r²SCAN+rVV10 predicts that the (100) surface of HgScInSnS6 (space group P2/c) has a specific surface energy of 0.4 J m⁻².
r²SCAN gives the (023) surface plane of HfReN$_3$ (space group Cmcm, No. 63) (remark: perhaps lowered by a distortion) a specific surface energy of 1.4 J m⁻².